First-principles data

Calculations on CdHg2SSeTe in No. 44 with DFT-r2SCAN yield a mean atomic volume of 30.1 A^3/atom. Calculations on the (110) surface of Ni2AuCu in P4mm (5.7 Å film) with HSEsol yield a magnetization M of 0.47 μB/atom. With OFR2, we obtain for a neutral Nb-on-Te antisite defect (Nb_Te) (site 2 of 4) in NbW3Se4Te4 in No. 6 (24-atom cell, from the pure elements) (remark: doubtful: it includes the strain energy of another functional's geometry) a ΔEf of 2.67 eV. With DFT-HSE06, we obtain for a Ca-for-Lu substitution (Ca_Lu) in FrLuS2 in No. 194 (1 in 8) a calculated energy gap between occupied and unoccupied states of 0.000 eV. With DFT-r2SCAN, we obtain for the orthorhombic TlO4Cl (001) surface (11.2 Å film) an ionization potential of 7.68 eV. With r2SCAN+SOC, we obtain for SrNiCuGa in No. 160 an average DOS within approximately ±0.4 eV of the Fermi level of 0.530 states/eV per atom. With PBEsol+D3, we obtain for InAlTe3 in Cmc21 (remark: doubtful: it includes the strain energy of another functional's geometry) an enthalpy of formation of -0.29 eV per atom. With SevenNet-l3i5 (machine-learned potential), we obtain for V substituting for W (site 3 of 3) in Ti5W3C4 in R3m (1 in 12) a substitution energy of -0.56 eV. With DFT-PBEsol, we obtain for the nickel arsenic sulfide (100) surface in No. 29 (5.6 Å film) a surface energy σ of 0.64 J/m^2. Calculations on the Zr4Al (110) surface in No. 87 (19.8 Å film) with DFT (LDA) yield an average DOS within approximately ±0.2 eV of the Fermi level of 1.368 states/eV per atom. Calculations on SrVO3 in No. 11 with r2SCAN+D3(BJ) yield a calculated largest energy gap near the Fermi level of 2.131 eV and a calculated energy gap between occupied and unoccupied states of 0.666 eV. With DFT-r2SCAN, we obtain for an In-for-Cd substitution (In_Cd) (next to 2 Se and 2 Te) in MgCd2SeTe2 in No. 44 (1 in 10) a unit-cell parameter a of 4.507 Å, a length of lattice vector b of 4.586 Å, a c lattice constant of 18.93 Å, a mean distance between the dopant and its 4 nearest neighbours of 2.862 Å and a lattice volume change on a per-atom basis of 1.048 %. With DFT (LDA), we obtain for indium(I) selenide in No. 194 an average DOS within approximately ±0.2 eV of the Fermi level of 0.325 states/eV per atom. Calculations on a neutral vacancy on the As sublattice (V_As) (site 2 of 5) in InGaAl3As5 in No. 8 (30-atom cell, from the pure elements) with r2SCAN+rVV10 (remark: doubtful: it includes the strain energy of another functional's geometry) yield a ΔEf of 4.50 eV. With DFT-r2SCAN, we obtain for Ca2TeF2 in No. 69 a mean atomic volume of 19.6 A^3/atom. With DFT-r2SCAN, we obtain for the ScCoP (010) surface in No. 62 (5.6 Å film) an electron work function of 3.83 eV. Calculations on TiTaNi2Si4 in No. 25 with DFT-HSE06 yield a bulk modulus B of 166 GPa. With DFT-r2SCAN, we obtain for Zn substituting for Fe in SrLaFeSnO6 in Pc (1 in 4) (remark: not the ground state) a substitution energy of 1.36 eV. With DFT-PBEsol, we obtain for Sc4InSnC2 in No. 187 a mean atomic volume of 17.9 A^3/atom. Calculations on Co3Cu4Ni in No. 6 with SevenNet-l3i5 (machine-learned potential) yield a GH of 68.12 GPa, a Young's modulus (Voigt–Reuss–Hill average) of 183.3 GPa, a frequency of the highest optical mode at Γ in the computed cell of 283.6 cm⁻¹, an enthalpy of mixing ΔH_mix from the P2/m end members Co3Ni5 and Co3Cu5 of -0.963 meV/atom, a ν_VRH of 0.345 and a longitudinal acoustic velocity (polycrystalline average) of 5.661 km/s. With r2SCAN+rVV10, we obtain for a sheet of Sn2PtSe6 in C2/m (1 layer) an E_vac − E_CBM of 4.71 eV. Calculations on Sr substituting for Ba (12-fold site) in Ba2Ta2O7 in Cmcm (1 in 8) with HISS yield a calculated largest energy gap near the Fermi level of 5.069 eV and a calculated energy gap between occupied and unoccupied states of 5.069 eV. Calculations on La2ScTe2S2 in No. 139 with DFT-r2SCAN yield a unit-cell parameter a of 4.838 Å, a c lattice constant of 16.47 Å, a ρ of 5.532 g cm⁻³, an average nearest-neighbor distance ⟨dNN⟩ of 2.780 Å and a min. internuclear distance of 2.419 Å. Calculations on Sr4PbO5 in No. 79 with r2SCAN+rVV10 yield a calculated largest energy gap near the Fermi level of 3.083 eV and a calculated energy gap between occupied and unoccupied states of 3.083 eV.